First-principles data

rhombohedral RbTlCl3 [R-3, rhombohedral] / r2SCAN+rVV10 / energy offset between the first and second valence bands: 1.07 eV
tetragonal MgPd4Au3 [I4/mmm, tetragonal] / r²SCAN / absolute value of the nuclear quadrupole coupling constant of palladium: 38.5 MHz / highest ν_NQR(Pd): 11.4 MHz